DFT results

formula; symmetry; case; theory; remark; result
rhombohedral ZnInGaO4; R3m; Ir_Ga; DD-RSH-CAM; -; "E_ZPL (hole capture, initial charge 0) 2.72 eV; reorganization energy for hole capture by the q = 0 defect 0.88 eV; ⟨ħω⟩ (h⁺ capture, initial q = 0) 75 meV; lower bound on the Huang–Rhys factor S for hole capture in charge state 0 11.8; classical NMP hole-capture barrier (initial charge state 0) 0.97 eV; emission peak energy for radiative hole capture in charge state 0 1.84 eV"
gaseous MoF3Cl3; -; name: trichlorotrifluoromolybdenum; binary-encounter-Bethe (BEB) theory on Hartree-Fock orbitals with an ωB97M-V threshold; "not checked against measurements; Hartree-Fock's electronic state may differ from DFT's"; "peak electron-impact total ionization cross section (TICS) 14.1 Å²; electron energy E_max at peak ionization cross section 90 eV"
CCCC* → CCC* + C* on Mo(110); -; -; r²SCAN+rVV10//rev-vdW-DF2; not checked against measurements; ΔE_rxn (species adsorbed separately) -0.05 eV
non-crystalline In-Zn oxide of metal composition In:Zn = 5:1; -; "H atom (neighbours Zn at 1.77 Å (which has 3 O), In at 1.95 Å (5 O); nearest O at 2.74 and 2.82 Å; H at 1.74 Å) at an O vacancy holding two H (charge +1; as two H on metals; the missing O was bonded to 4 In and 1 Zn; nearest metals Zn at 1.9 Å, In at 2.4 Å, In at 2.6 Å, In at 2.8 Å and In at 2.8 Å)"; HSE06 on r²SCAN geometries; "a learned potential made the glass; the structure isn't a minimum in HSE06; this form is never the stable one in HSE06"; s-like net spin within the atom's PAW radius 0.110 electrons
suspended 8-cation-layer-thick TiO2 membrane cut parallel to the (100) plane of anatase (I41/amd); -; 2×1 in-plane cell, uptake of 4 HF per face per 72 Å²; r²SCAN+rVV10; not checked against measurements; "surface stress component parallel to the 7.55 Å lattice vector (positive = tensile) 0.56 N/m; in-plane surface stress normal to the 7.55 Å lattice vector (positive = tensile) 0.43 N/m; absolute value of the shear surface stress τ_xy with x parallel to the 7.55 Å lattice vector 0.00 N/m"
single Mg atom on freestanding 1T-HfSe2 monolayer with one Se vacancy in the top Se layer; -; -; RPBE on r²SCAN+rVV10 geometries; "not checked against measurements; may not be converged"; "E_b(top→bottom) through the sheet, referenced to the landing site 2.40 eV; ΔE‡ for upward passage through the sheet, relative to the landing site on the lower face 1.59 eV"
a-In–Ga–Zn–O with cation ratio In:Ga:Zn = 2:1:1; -; "O atom (of a hydroxyl; neighbours Ga at 1.92 Å (which has 5 O), Zn at 2.03 Å (5 O), In at 2.35 Å (4 O); H at 0.975 Å; 0.98 Å from the defect) at interstitial H (charge -1; as a hydroxyl; nearest metals Ga at 2.4 Å, Zn at 2.6 Å, Ga at 2.6 Å, Ga at 2.6 Å and In at 2.9 Å)"; r2SCAN meta-GGA; "such values missed their lab check; a learned potential made the glass; the structure isn't a minimum in HSE06; metals trap two of the electrons, and in HSE06 such forms are almost never as stable as charge +1; includes a lasting rearrangement of the glass"; "C_Q(¹⁷O) -5.98 MHz; quadrupolar asymmetry 0.43"
dissociative ionization of gaseous Fe(C6H6) by electron impact yielding Fe⁺ + C6H6 + 2 e⁻; -; -; CCSD(T)//ωB97X-D3(BJ); "not checked against measurements; a large triples correction; a ground state's spin is unsure"; thermochemical threshold E_th(0 K) 8.69 eV